Simulation summary

compound, case, theory, remark, result
"near-interface regular oxygen atom, a-SiO₂ on a-InGaZnO₄", "3.3 Å into the amorphous InGaZnO4 from interface 1, total charge +1, reaction: O-H → H on another O, sought towards the channel's middle", HSE06 + transition-state theory with a kT/h prefactor, one path at one site in one model; may include a change elsewhere in the stack; not checked against measurements, log10 of the zero-point-corrected forward rate per second (at 125 °C) 10.5; log10 of the zero-point-corrected forward rate per second (at 400 °C) 11.7
an O vacancy near the interface of amorphous HfO2 on amorphous InGa3Zn2O8, "0.2 Å into the amorphous HfO2 from interface 1, total charge +1, reaction: H in the O vacancy → the vacancy + H on a nearby anion", r²SCAN + transition-state theory with a kT/h prefactor, one path at one site in one model; not checked against measurements, log10 of the zero-point-corrected forward rate per second (at 125 °C) -0.4; log10 of the zero-point-corrected forward rate per second (at 400 °C) 5.3; log10 of the zero-point-corrected reverse rate per second (at 125 °C) 8.2; log10 of the zero-point-corrected reverse rate per second (at 400 °C) 10.4
Si dangling bond bonded to two O atoms and one Si atom near the interface between SiO₂ and Si(001) in model 2, "0.9 Å into the amorphous SiO2 from interface 1, total charge 0, reaction: Si-H + HF → Si-F + H2", r²SCAN+rVV10 + transition-state theory with a kT/h prefactor, one path at one site in one model; the reactants have a lower arrangement; not checked against measurements, log10 of the zero-point-corrected forward rate per second (at 125 °C) 0.0; log10 of the zero-point-corrected forward rate per second (at 400 °C) 5.5
an O vacancy near the interface of HfO2/SiO2 on Si(001), "4.5 Å into the amorphous HfO2 from interface 2, the first interface of SiO2 with HfO2, total charge 0, reaction: the O vacancy + H2 → 2 H on its cations", r²SCAN+rVV10 + transition-state theory with a kT/h prefactor, one path at one site in one model; not checked against measurements, log10 of the zero-point-corrected forward rate per second (at 125 °C) 10.1; log10 of the zero-point-corrected forward rate per second (at 400 °C) 11.5; log10 of the zero-point-corrected reverse rate per second (at 125 °C) -10.6; log10 of the zero-point-corrected reverse rate per second (at 400 °C) -0.7
Si(001)/Si₄O₅N₂ system, "Si dangling bond (backed by three Si, a centre of the Pb family) near the interface, 0.9 Å into the Si from interface 1, total charge 0, reaction: Si-H → bare Si + H on a nearby anion", HISS + transition-state theory with a kT/h prefactor, one path at one site in one model; the bonds that change differ from those named; the same calculation in HSE06 missed its lab check, log10 of the zero-point-corrected forward rate per second (at 125 °C) -14.0; log10 of the zero-point-corrected forward rate per second (at 400 °C) -2.8; log10 of the zero-point-corrected reverse rate per second (at 125 °C) 1.6; log10 of the zero-point-corrected reverse rate per second (at 400 °C) 6.5
O vacancy near the interface of amorphous HfO₂ on single-layer MoS₂, "1.1 Å into the amorphous HfO2 from interface 1, total charge +1, reaction: H in the O vacancy → the vacancy + H on a nearby anion", HISS + transition-state theory with a kT/h prefactor, one path at one site in one model; may include a change elsewhere in the stack; not checked against measurements, log10 of the zero-point-corrected forward rate per second (at 125 °C) 0.9; log10 of the zero-point-corrected forward rate per second (at 400 °C) 6.0; log10 of the zero-point-corrected reverse rate per second (at 125 °C) 9.8; log10 of the zero-point-corrected reverse rate per second (at 400 °C) 11.3
near-interface Al dangling bond back-bonded to three N for Si₃N₄ on polar Al₀.₂₅Ga₀.₇₅N faces, "0.7 Å into the Al0.25Ga0.75N from interface 1, the metal face, (0001), of Al0.25Ga0.75N against Si3N4, total charge 0, reaction: among the atoms of Al-H + HF, a step that breaks Al-H and N-H and forms H-H", HISS + transition-state theory with a kT/h prefactor, one path at one site in one model; a more direct path may be much lower; not checked against measurements, log10 of the zero-point-corrected forward rate per second (at 125 °C) 8.8; log10 of the zero-point-corrected forward rate per second (at 400 °C) 10.7; log10 of the zero-point-corrected reverse rate per second (at 125 °C) 5.5; log10 of the zero-point-corrected reverse rate per second (at 400 °C) 8.7
oxygen vacancy near the a-HfO₂/a-In₃GaZn₂O₈ interface, "6.4 Å into the amorphous In3GaZn2O8 from interface 1, total charge +1, reaction: H in the O vacancy → the vacancy + H on a nearby anion", HSE06 + transition-state theory with a kT/h prefactor, one path at one site in one model; not checked against measurements, log10 of the zero-point-corrected forward rate per second (at 125 °C) -2.4; log10 of the zero-point-corrected forward rate per second (at 400 °C) 4.1; log10 of the zero-point-corrected reverse rate per second (at 125 °C) 6.3; log10 of the zero-point-corrected reverse rate per second (at 400 °C) 9.2
regular network Si-O bond near the interface of a-SiO₂ with an a-HfO₂ overlayer, "1.3 Å into the amorphous SiO2 from interface 1, total charge 0, reaction: Si-O + a free H atom → Si• + H-O", HSE06 + transition-state theory with a kT/h prefactor, "one path at one site in one model; the bonds that change differ from those named; the path may cross electronic states; an end point may not be fully relaxed; more than one step, with one saddle converged; not checked against measurements", log10 of the zero-point-corrected forward rate per second (at 125 °C) -11.3; log10 of the zero-point-corrected forward rate per second (at 400 °C) -1.2
regular network In-O bond near the interface of a-In₃GaZn₂O₈ with an a-Al₂O₃ overlayer, "3.3 Å into the amorphous In3GaZn2O8 from interface 2, total charge 0, reaction: among the atoms of In-O + HF, a step that breaks Zn-O and O-H and forms Zn-O, Zn-O and O-H", HISS + transition-state theory with a kT/h prefactor, one path at one site in one model; a more direct path may be much lower; not checked against measurements, log10 of the zero-point-corrected forward rate per second (at 125 °C) -0.1; log10 of the zero-point-corrected forward rate per second (at 400 °C) 5.4; log10 of the zero-point-corrected reverse rate per second (at 125 °C) -4.9; log10 of the zero-point-corrected reverse rate per second (at 400 °C) 2.6
a regular Al-O bond near the interface of amorphous Al2O3 on amorphous InGa3Zn2O8, "1.9 Å into the amorphous Al2O3 from interface 1, total charge 0, reaction: Al-O + H2 → Al-H + H-O", HISS + transition-state theory with a kT/h prefactor, one path at one site in one model; not checked against measurements, log10 of the zero-point-corrected forward rate per second (at 125 °C) 2.4; log10 of the zero-point-corrected forward rate per second (at 400 °C) 6.9
Si dangling bond with two Ge back bonds and one O back bond near the interface between a HfO₂/SiO₂ stack and Si₀.₇₅Ge₀.₂₅(001) strained to the Si lattice constant, "0.4 Å into the Si0.75Ge0.25 from interface 4, the lower (001) face of Si0.75Ge0.25 against SiO2, total charge 0, reaction: among the atoms of Si-Cl + H2O, a step that breaks Si-Cl and forms Si-O, Hf-Cl and Cl-H", HISS + transition-state theory with a kT/h prefactor, one path at one site in one model; a more direct path may be much lower; the reactants have a lower arrangement; not checked against measurements, log10 of the zero-point-corrected forward rate per second (at 125 °C) 7.2; log10 of the zero-point-corrected forward rate per second (at 400 °C) 9.7